Calculated properties

rutile GeO₂ (P4₂/mnm), point defect Ir_{Ge}, charge +1, spin 1, about D2h symmetry by DD-PBE0 on HSE06 geometries -> spin population summed over all Ge atoms 0.00 electrons, spin population summed over all Ir atoms 1.17 electrons, spin population summed over all O atoms 0.84 electrons